Computed values

Within r2SCAN+rVV10, HgCo(SeCN)4 (cobalt mercury tetraselenocyanate) [No. 82] (remark: the magnetic order is undecided) is found to have a net moment of 0.2 μB/atom.